When the reaction Ga(THF)* + 3 F* → Ga vacancy + GaF3(THF)(g) at a top Ga atom (originally bonded to 5 F) on fivefold site of GaF3(01-12) (in-plane supercell area: 2.01 nm2) is calculated with RPBE//r²SCAN+rVV10 (remark: not checked against measurements), the desorption energy of the etch product is 1.95 eV.
When the reaction Al(SCH3)* + 2 F* → Al vacancy + AlF2(SCH3)(g) at a top Al atom (originally bonded to 6 F) on α-AlF3(01-12) at its sixfold site (1.92 nm² cell) is calculated with r²SCAN+rVV10 (remark: not checked against measurements), the desorption energy of the etch product is 5.69 eV.